Computed values

formula; space group; system; method; remark; result
Al4Ni2IrRu; R-3m, no. 166; -; r2SCAN meta-GGA; -; density of states within about 0.2 eV of the Fermi energy 0.519 states/eV per atom
In2AlTe4; I-42m; (101) surface, 5.7 Å film; GGA-PBEsol; -; E_surf 0.2 J/m²
SnNi5; R32, no. 155; neutral Ni monovacancy (VNi) (next to 10 Ni and 2 Sn), 24-atom host supercell; HSE06 hybrid DFT; doubtful: the cells may be in different spin or electronic states, so their differences needn't come from the stated change; "density of states within about 0.4 eV of the Fermi energy 0.297 states/eV per atom; electron spin polarization in an energy window around E_F -15.78 %; total spin magnetic moment of the cell 12.28 μB; maximum site-projected spin moment 0.926 μB"
ordered InSbSe1.5Te1.5; P1, no. 1; -; PBEsol+D3(BJ); -; density of states within about 0.2 eV of the Fermi energy 0.277 states/eV per atom